{"compound": "GeSi3", "space_group": "R3m", "system": "-1% biaxial strain in the (0001) plane", "method": "DFT (LDA)", "lowest optical phonon frequency at Γ (imaginary shown as negative) [cm-1]": 94.26}
{"compound": "scandium aluminum nitride (ScAlN2)", "space_group": "C2/m", "system": "under biaxial strain of -1.6% in the (010) plane", "method": "DFT-PBEsol", "lowest optical phonon frequency at Γ (imaginary shown as negative) [cm-1]": 239.4, "one-third of the trace of the high-frequency dielectric tensor": 8.071}